DFT-r2SCAN run on Cu2MgSiSe2S2 in Pmn21 finished: density = 4.12 g/cm³, energy above competing phases = 27 meV/atom, cohesive energy = 3.88 eV/atom
r2SCAN+U run on Cu2NiO2 in C2/c finished: density = 5.77 g/cm³, energy above competing phases = 168 meV/atom
DFT-r2SCAN run on Ca3GaAs3 in Pnma finished: density = 4.02 g/cm³, energy above competing phases = -22 meV/atom, cohesive energy = 3.73 eV/atom [experiment: density 4.02 g/cm³ (orthorhombic, calculated from X-ray cell)]
DFT-r2SCAN run on corundum-type V2O3 in R-3c finished: density = 5.02 g/cm³, energy above competing phases = -38 meV/atom, cohesive energy = 6.21 eV/atom [experiment: density 5.016 g/cm³ (karelianite, corundum type, X-ray density), cohesive energy 6.21 eV per atom (heats of formation)]
DFT-r2SCAN run on MgB4 in Pnma finished: density = 2.53 g/cm³, energy above competing phases = -7 meV/atom, cohesive energy = 5.47 eV/atom [experiment: density 2.495 g/cm³ (pycnometry)]
r2SCAN+D4 run on tetradymite-type Bi2Te2Se in R-3m finished: density = 7.48 g/cm³, energy above competing phases = -12 meV/atom [experiment: density 8.08 g/cm³ (kawazulite, calculated from X-ray cell)]
DFT-r2SCAN run on CeCr2Si2C in P4/mmm finished: density = 6.06 g/cm³, energy above competing phases = -36 meV/atom, cohesive energy = 5.09 eV/atom, states at Fermi level = 0.75 per eV per atom
DFT-r2SCAN run on AcIn5 in P6/mmm finished: density = 7.97 g/cm³, energy above competing phases = 24 meV/atom, cohesive energy = 2.96 eV/atom, states at Fermi level = 0.34 per eV per atom
DFT-r2SCAN run on TlInS2-III in P63/mmc finished: density = 6.59 g/cm³, energy above competing phases = -22 meV/atom, cohesive energy = 3.29 eV/atom
DFT-r2SCAN run on α-Zr5Si4 finished: density = 5.67 g/cm³, energy above competing phases = 0 meV/atom, cohesive energy = 6.19 eV/atom, states at Fermi level = 0.52 per eV per atom [experiment: density 5.682 g/cm³ (X-ray)]
DFT-r2SCAN run on Zr3O in Cmmm finished: density = 6.77 g/cm³, energy above competing phases = -9 meV/atom, states at Fermi level = 0.44 per eV per atom
r2SCAN+rVV10 run on La2Bi4O9 in C2 finished: density = 8.40 g/cm³, energy above competing phases = 48 meV/atom, cohesive energy = 5.10 eV/atom
DFT-r2SCAN run on Ta3SiC in Cmcm finished: density = 13.67 g/cm³, energy above competing phases = 12 meV/atom, cohesive energy = 7.91 eV/atom, states at Fermi level = 0.40 per eV per atom
DFT-r2SCAN run on RuTe2 in Pa-3 finished: density = 8.87 g/cm³, energy above competing phases = 12 meV/atom, cohesive energy = 4.00 eV/atom [experiment: density 9.066 g/cm³ (pyrite)]
DFT-r2SCAN run on VNi2P3 in Pnma finished: density = 5.75 g/cm³, energy above competing phases = 91 meV/atom, cohesive energy = 4.56 eV/atom, states at Fermi level = 0.23 per eV per atom
DFT-PBEsol run on MgTaB4 in P6/mmm finished: density = 7.41 g/cm³, energy above competing phases = 37 meV/atom, states at Fermi level = 0.29 per eV per atom
DFT-r2SCAN run on Mg3Al14O24 in Cm finished: density = 3.61 g/cm³, energy above competing phases = 21 meV/atom, cohesive energy = 6.27 eV/atom
DFT-HSE06 run on ZnMoO2 in R-3m finished: density = 6.84 g/cm³, energy above competing phases = 355 meV/atom
DFT-r2SCAN run on ScNi4Sn in F-43m finished: density = 8.29 g/cm³, energy above competing phases = -20 meV/atom, cohesive energy = 4.67 eV/atom, states at Fermi level = 0.72 per eV per atom
DFT-r2SCAN run on Zr3Si2 in P4/mbm finished: density = 5.85 g/cm³, energy above competing phases = -27 meV/atom, cohesive energy = 6.21 eV/atom, states at Fermi level = 0.76 per eV per atom [experiment: density 5.86 g/cm³ (D5_a tetragonal)]
DFT-r2SCAN run on ZrCo3Si2 in C2/m finished: density = 7.00 g/cm³, energy above competing phases = 27 meV/atom, cohesive energy = 5.46 eV/atom, states at Fermi level = 0.38 per eV per atom
r2SCAN+U run on Ni5(SO3)4Br2 in P-1 finished: density = 4.06 g/cm³, energy above competing phases = 94 meV/atom
r2SCAN+U run on CuZn2(AsO4)2 in P-1 finished: density = 5.03 g/cm³, energy above competing phases = -16 meV/atom [experiment: density 5.23 g/cm³ (stranskiite, printed as specific gravity)]
DFT-r2SCAN run on stannite-type Cu2FeGeSe4 finished: density = 5.48 g/cm³, energy above competing phases = 13 meV/atom, cohesive energy = 3.63 eV/atom [experiment: density 5.47 g/cm³ (tetragonal, calculated from X-ray cell)]